Calculated properties

Compound; Case; Theory; Remark; Standard Gibbs energy change at 25 °C [kJ/mol]
aqueous conversion of [Sn(NH3)2(H2O)2]²⁺ (distorted seesaw, singlet) to [Sn(NH3)2(H2O)]²⁺ (trigonal pyramidal, singlet); balanced by liquid water; r²SCAN-D4/SMD//B3LYP-D4 with no outer waters; not checked against measurements; 10.7
aqueous conversion of [Cu(C3H3NS)(H2O)5]²⁺ (octahedral, doublet, ligand bound by 1 ring N) to [Cu(C3H3NS)(H2O)3]²⁺ (square planar, doublet, ligand bound by 1 ring N); "balanced by liquid water; ligand, in any protonation state: thiazole"; LC-ωPBE-D3(BJ)/SMD//B3LYP-D4 with no outer waters; not checked against measurements; 15.9
aqueous conversion of [Sn(C3H4N2)(H2O)3]²⁺ (distorted seesaw, singlet, ligand bound by 1 ring N, protonated at ring N) to [Sn(C3H4N2)(H2O)4]²⁺ (square pyramidal, singlet, ligand bound by 1 ring N, protonated at ring N); "balanced by liquid water; ligand, in any protonation state: imidazole"; PBE0-D3(BJ)/SMD//B3LYP-D4 with no outer waters; not checked against measurements; 10.8
aqueous conversion of [BiCl3(H2O)3] (octahedral, singlet) to [BiCl3(H2O)] (seesaw, singlet); balanced by liquid water; PBE0-D3(BJ)/SMD//B3LYP-D4 with no outer waters; not checked against measurements; -10.4